Computed values

Formula & Symmetry & Case & Method & Result \\
\hline
AlSiAsSe & P3m1 & at 600 K & r2SCAN+rVV10 & median group velocity of heat-carrying phonons along the direction of lowest thermal conductivity 1.3 km s⁻¹; median relaxation time of heat-carrying phonons along the lowest-κ direction 37 ps \\
Nd2Ta2O7Cl2 & C2/m & temp. 300 K & r2SCAN meta-GGA & median heat-carrier speed in the most thermally conductive direction 2.5 km s⁻¹; median τ of heat-carrying phonons along the κ_max direction 7.2 ps \\
Y2NBr2Cl & C2/m & at 600 K & r2SCAN+rVV10 & median group velocity of heat-carrying phonons along the direction of lowest thermal conductivity 1.3 km s⁻¹; median relaxation time of heat-carrying phonons along the lowest-κ direction 11 ps \\
CrSnO2 & P63/mmc & temp. 300 K & r2SCAN+U & median heat-carrier speed in the most thermally conductive direction 3.5 km s⁻¹; median τ of heat-carrying phonons along the κ_max direction 6.6 ps \\
O1-NiO2 & P-3m1 & at 300 K & r2SCAN+U+rVV10 & median heat-carrier speed in the most thermally conductive direction 4.5 km s⁻¹; median τ of heat-carrying phonons along the κ_max direction 27 ps \\
BaErCuS3 & Cmcm & at 600 K & r2SCAN meta-GGA & median group velocity of heat-carrying phonons along the direction of lowest thermal conductivity 1.5 km s⁻¹; median relaxation time of heat-carrying phonons along the lowest-κ direction 7.7 ps \\
actinium oxybromide & P4/nmm & temp. 300 K & r2SCAN meta-GGA & median group velocity of heat-carrying phonons along the direction of lowest thermal conductivity 0.85 km s⁻¹; median relaxation time of heat-carrying phonons along the lowest-κ direction 13 ps \\
MoO3 & P63/m & at 600 K & r2SCAN meta-GGA & median heat-carrier speed in the most thermally conductive direction 3.1 km s⁻¹; median τ of heat-carrying phonons along the κ_max direction 1.4 ps \\